crystal & system & functional & remark & formation energy at the electrode's Fermi level (against Si and hcp Hf) [eV] \\
\hline
substitutional Si at the Hf site in an amorphous HfO₂ stack between TaN(001) electrodes & site coordinated to 1 N and 6 O, 2.4 Å from the electrode's surface plane at interface 1, 8.0×10¹³ cm⁻² & LAK & one site in one model; includes a wider rearrangement of the stack; not checked against measurements & 2.77 \\